Crystal & System & Method & Remark & Result \\
\hline
polar o-phase (Pca21) Hf0.5Zr0.5O2 (101) film with 8 layers of metal ions and vacuum on both sides & polar c axis, layer-by-layer Hf/Zr ordering, 2 adsorbed H2O per face per 37 Å² surface unit cell & one-shot HSE06 on r2SCAN+rVV10 orbitals and geometries & not checked against measurements; includes the effect of the field from its faces' net charge; it may have no barrier to the lower form; only metastable & excess energy per surface area (mean of both faces, relative to the crystal and free H2O at 0 K) 0.451 J/m²; energy relative to the bulk monoclinic (P21/c) phase and free H2O at 0 K 195.6 meV per cation \\
a free-standing (101) film of 5 cation layers cut from polar orthorhombic (Pca21) ZrO2 & polar axis c, bare, faces named by its polarization as cut & LDA on r2SCAN+rVV10 geometries & not checked against measurements; the film left that phase as it relaxed, and what it became depends on the search & excess energy per surface area (mean of both faces, relative to the crystal) 1.881 J/m²; energy relative to the bulk monoclinic (P21/c) phase 910.7 meV per cation; vacuum level at the polarization's positive face minus that at its negative face 0.00 eV \\
polar o-phase (Pca21) HfO2 (001) film with 6 layers of metal ions and vacuum on both sides & polar axis [001], (1×2) surface cell of 52 Å² with 1 × (F⁻ adsorbed on the P+ surface, F substituted for O on the P− surface) & one-shot HSE06 on r2SCAN+rVV10 orbitals and geometries & not checked against measurements; includes the effect of the field from its faces' net charge & excess energy per surface area (mean of both faces, relative to the crystal and free HF and H2O at 0 K) 1.435 J/m²; energy relative to the bulk monoclinic (P21/c) phase and free HF and H2O at 0 K 462.9 meV per cation \\